Within r2SCAN, Fe3 Ge2 Sc1 [P6₃/mmc] is found to have a bare intraband plasma frequency ħω_p of 4.08 eV, a lowest principal unscreened plasma frequency of 3.76 eV, a ħω of the lowest plasmon of 17.36 eV, a −ε′/ε″ (633 nm) of 0.20, a fraction of incident sunlight absorbed by an opaque specimen of 42 % and a luminous transmittance T_lum for a 10 nm thin film of 27 %.
Ir3 Sc2 Zn1 [P3̄m1] was studied in r2SCAN, where its bare intraband plasma frequency ħω_p equals 5.95 eV, its ħω of the lowest plasmon equals 13.26 eV, its −ε′/ε″ (633 nm) equals 0.28, its fraction of incident sunlight absorbed by an opaque specimen equals 41 %, its luminous transmittance T_lum for a 10 nm thin film equals 29 % and its hyperbolic bandwidth equals 0.00 eV.
Within r2SCAN, C1 Co2 La1 Sn2 Y1 [Cm] is found to have a bare intraband plasma frequency ħω_p of 3.34 eV, a lowest principal unscreened plasma frequency of 2.56 eV, a ħω of the lowest plasmon of 14.15 eV, a fraction of incident sunlight absorbed by an opaque specimen of 51 %, a luminous transmittance T_lum for a 10 nm thin film of 29 % and a hyperbolic bandwidth of 0.00 eV.
Nb2 Pd3 Ru3 [Pmmm] was studied in r2SCAN, where its bare intraband plasma frequency ħω_p equals 4.96 eV, its lowest principal unscreened plasma frequency equals 4.00 eV, its ħω of the lowest plasmon equals 9.43 eV, its −ε′/ε″ (633 nm) equals 0.01, its fraction of incident sunlight absorbed by an opaque specimen equals 34 % and its luminous transmittance T_lum for a 10 nm thin film equals 9 %.
Within r2SCAN+rVV10, LaAuSb2 [P4/nmm] is found to have a bare intraband plasma frequency ħω_p of 4.47 eV, a lowest principal unscreened plasma frequency of 1.41 eV, a ħω of the lowest plasmon of 13.36 eV, a fraction of incident sunlight absorbed by an opaque specimen of 45 %, a luminous transmittance T_lum for a 10 nm thin film of 17 % and a hyperbolic bandwidth of 0.58 eV.
Sn1 Y1 Zn1 [P6₃/mmc] was studied in r2SCAN, where its bare intraband plasma frequency ħω_p equals 2.22 eV, its lowest principal unscreened plasma frequency equals 1.66 eV, its ħω of the lowest plasmon equals 13.73 eV, its fraction of incident sunlight absorbed by an opaque specimen equals 47 %, its luminous transmittance T_lum for a 10 nm thin film equals 21 % and its hyperbolic bandwidth equals 0.01 eV.
I1 La2 Si2 [Imma] was studied in r2SCAN+rVV10, where its bare intraband plasma frequency ħω_p equals 2.71 eV, its lowest principal unscreened plasma frequency equals 1.15 eV, its ħω of the lowest plasmon equals 14.58 eV, its fraction of incident sunlight absorbed by an opaque specimen equals 58 %, its luminous transmittance T_lum for a 10 nm thin film equals 40 % and its hyperbolic bandwidth equals 0.41 eV.
In2 La5 Pd1 [Pbam] was studied in r2SCAN, where its bare intraband plasma frequency ħω_p equals 1.91 eV, its lowest principal unscreened plasma frequency equals 1.81 eV, its ħω of the lowest plasmon equals 11.28 eV, its −ε′/ε″ (633 nm) equals 0.23, its fraction of incident sunlight absorbed by an opaque specimen equals 41 % and its luminous transmittance T_lum for a 10 nm thin film equals 28 %.
Within r2SCAN, CaCu8Zn3 [P3m1] is found to have a bare intraband plasma frequency ħω_p of 4.87 eV, a lowest principal unscreened plasma frequency of 4.78 eV, a ħω of the lowest plasmon of 10.92 eV, a −ε′/ε″ (633 nm) of 1.3, a fraction of incident sunlight absorbed by an opaque specimen of 23 % and a luminous transmittance T_lum for a 10 nm thin film of 31 %.
Within r2SCAN, C1 In1 Ti1 V1 [P6̄m2] is found to have a bare intraband plasma frequency ħω_p of 2.67 eV, a lowest principal unscreened plasma frequency of 1.86 eV, a ħω of the lowest plasmon of 15.46 eV, a fraction of incident sunlight absorbed by an opaque specimen of 47 %, a luminous transmittance T_lum for a 10 nm thin film of 22 % and a hyperbolic bandwidth of 0.00 eV.
Within r2SCAN, Co2 Ru1 Zr3 [Cmmm] is found to have a bare intraband plasma frequency ħω_p of 4.55 eV, a lowest principal unscreened plasma frequency of 4.08 eV, a ħω of the lowest plasmon of 13.57 eV, a fraction of incident sunlight absorbed by an opaque specimen of 47 %, a luminous transmittance T_lum for a 10 nm thin film of 21 % and a hyperbolic bandwidth of 0.00 eV.
P1 Se1 Y1 Zr1 [R3m] was studied in r2SCAN, where its bare intraband plasma frequency ħω_p equals 2.15 eV, its lowest principal unscreened plasma frequency equals 1.37 eV, its ħω of the lowest plasmon equals 17.77 eV, its fraction of incident sunlight absorbed by an opaque specimen equals 52 %, its luminous transmittance T_lum for a 10 nm thin film equals 50 % and its hyperbolic bandwidth equals 0.00 eV.
In4 Mg3 Sn4 [C2/m] was studied in r2SCAN, where its bare intraband plasma frequency ħω_p equals 6.52 eV, its lowest principal unscreened plasma frequency equals 5.49 eV, its ħω of the lowest plasmon equals 12.22 eV, its −ε′/ε″ (633 nm) equals 1.6, its fraction of incident sunlight absorbed by an opaque specimen equals 17 % and its luminous transmittance T_lum for a 10 nm thin film equals 17 %.
Ca1 Ge2 Rh2 [I4/mmm] was studied in r2SCAN, where its bare intraband plasma frequency ħω_p equals 4.36 eV, its lowest principal unscreened plasma frequency equals 3.83 eV, its ħω of the lowest plasmon equals 14.58 eV, its fraction of incident sunlight absorbed by an opaque specimen equals 47 %, its luminous transmittance T_lum for a 10 nm thin film equals 32 % and its hyperbolic bandwidth equals 0.00 eV.
Ag1 Pd1 Pt1 Y1 [Pmmm] was studied in r2SCAN, where its bare intraband plasma frequency ħω_p equals 3.60 eV, its lowest principal unscreened plasma frequency equals 3.43 eV, its ħω of the lowest plasmon equals 11.96 eV, its fraction of incident sunlight absorbed by an opaque specimen equals 43 %, its luminous transmittance T_lum for a 10 nm thin film equals 21 % and its hyperbolic bandwidth equals 0.00 eV.
Within r2SCAN, Ca2 In3 Pt2 [C2/m] is found to have a bare intraband plasma frequency ħω_p of 4.38 eV, a lowest principal unscreened plasma frequency of 3.61 eV, a ħω of the lowest plasmon of 11.53 eV, a −ε′/ε″ (633 nm) of 0.39, a fraction of incident sunlight absorbed by an opaque specimen of 39 % and a luminous transmittance T_lum for a 10 nm thin film of 30 %.